180° (11-20) domain wall in the R3c phase of LiNbO3, Y wall, both axes perpendicular to the polar direction strained by -1% | r2SCAN (remark: not checked against measurements) | σ_DW: 180.2 mJ/m² | activation energy per unit area for moving the entire domain wall one step: 43.1 mJ/m² | change in polarization across the domain wall: 170.5 μC/cm2